{"formula": "Cs1 Li1 Rb1 Sb1", "sg": "No. 11", "xc": "PBE0", "threshold energy for strong absorption (10 per micrometer) [eV]": 2.725, "power reflection coefficient at 589 nm [%]": 20.62, "refractive index at a wavelength of 589 nm": 2.664, "589 nm extinction coefficient": 0.001, "refractive index at a wavelength of 193 nm": 1.009, "193 nm extinction coefficient": 1.115}
{"formula": "Cu3 Ni1 Te4", "sg": "No. 215", "case": "P on the Te site, 1 out of 16", "xc": "DFT (PBEsol)", "substitutional energy [eV]": 0.21}
{"formula": "Ag1 Al2 Cu1", "sg": "No. 156", "case": "In on the Al site (next to 3 Ag and 9 Al), 1 out of 18", "xc": "PET-MAD-S 1.6 (machine-learned potential)", "substitutional energy [eV]": 0.60}
{"formula": "Ru2AgCu3", "sg": "Amm2", "case": "(110) surface, 4.4 Å film", "xc": "MS1", "D(E) averaged from about 0.2 eV below to about 0.2 eV above EF [states/eV per atom]": 0.712}